First-principles data

Compound, Space group, Case, Method, "Near-Fermi-level density of states (DOS, window half-width ≈ 0.4 eV) [states/eV per atom]"
BaAu3Ga2, P6/mmm, "Hg substituting for Au, 1 in 18", HSEsol, 0.367